Calculated properties

| Formula | Symmetry | Functional | Excess enthalpy over a mechanical mixture of Pnma CaHfTe$_3$ and Pnma CaZrTe$_3$ [meV atom⁻¹] |
|---|---|---|---|
| calcium hafnium zirconium telluride (Ca$_4$HfZr$_3$Te$_{12}$) | P-1 | PBEsol | -0.101 |
| calcium hafnium zirconium telluride (Ca$_4$Hf$_3$ZrTe$_{12}$) | P-1 | PBEsol | -0.100 |